Calculated properties

Compound, Symmetry, Functional, Remark, min. optical phonon freq. at Γ (imag. as negative) [1/cm]
O11 Sr4 Zr4, Amm2, MACE-MPA-0 (machine-learned potential), -, -50.59
Pb3SrTa2O9, P-3m1, SevenNet-l3i5 (machine-learned potential), -, -149.4
Fe1 Mn5, Cm, GGA-PBEsol, -, 135.7
Cu1 Li2 P1 S4, Pc, PET-MAD-S 1.6 (machine-learned potential), -, 68.89
Hf4CO2N, P4/mmm, MACE-MPA-0 (machine-learned potential), -, -64.95
Mo4PtNi, P2/m, MACE-MPA-0 (machine-learned potential), -, 49.11
Ca1 Fe1 Mg1 O6 Sr1, F-43m, GGA-PBEsol, -, -230.7
hcp Hf, -, GGA-PBEsol, -, 78.40
Y2PN2, I4/mmm, MACE-MPA-0 (machine-learned potential), -, 94.44
Al2 N1 Zr1, Cmmm, r²SCAN, -, 194.7
Sr2CuH6, P-3m1, SevenNet-0 (machine-learned potential), -, 102.5
Ni3 Sb4, C2/m, MACE-MPA-0 (machine-learned potential), -, 75.72
ZrMnSb, P4/nmm, MACE-MPA-0 (machine-learned potential), doubtful: it relaxed to a cell whose proportions differ from the given one's by over 8%, 78.37
Sr4Cd5La, P4/mmm, MACE-MPA-0 (machine-learned potential), -, 30.64
C6H4INO, P21, rVV10, -, 35.24
Al4 Pd1 Pt5 Sr2, Cmmm, PET-OMat-S (machine-learned potential), -, 50.94
NbNi2Pt3Al2, P3m1, PET-OMat-S (machine-learned potential), -, 65.27
C2 Cr3 Ga1, P63/mmc, PET-OMat-S (machine-learned potential), -, 71.27
Au2 Bi1 Cs4 P1, Amm2, MACE-MPA-0 (machine-learned potential), -, 19.24
Cd3Hg2STe4, R3m, PET-OMat-S (machine-learned potential), -, 17.38
Al2 Ge3 Ni1 Pt4, Amm2, GGA-PBEsol, -, -45.63
Nb2 Ru3 Y1, P4/mmm, MACE-MPA-0 (machine-learned potential), -, 68.06
Fe1 Ga5 Zr1, P4/mmm, PET-OMat-S (machine-learned potential), -, 92.22
Sr4MgZn3Ge4, Imm2, GGA-PBEsol, -, 59.29